First-principles data

crystal  system  functional  remark  isotropic ⁶⁷Zn hyperfine coupling constant [MHz]  zinc-67 principal hyperfine parameter A of smallest magnitude [MHz]  intermediate-magnitude principal value of the ⁶⁷Zn hyperfine tensor [MHz]  largest-magnitude ⁶⁷Zn A-tensor principal component [MHz]
low-density amorphous InGaZnO₄ (5.24 g/cm³)  Zn atom (neighbours O at 1.89 and 1.95 Å; nearest metal Ga at 3.13 Å; 1.92 Å from the defect) with the most spin in its sphere at an O vacancy (charge +1; the missing O was bonded to 2 In and 1 Zn; nearest metals Zn at 1.9 Å, In at 2.3 Å, In at 2.5 Å, Ga at 3.1 Å and Ga at 3.8 Å)  LAK on r2SCAN geometries  not checked against measurements; a learned potential made the glass; the isotropic part lacks core polarization; this form is never the stable one in HSE06  552  543  543  571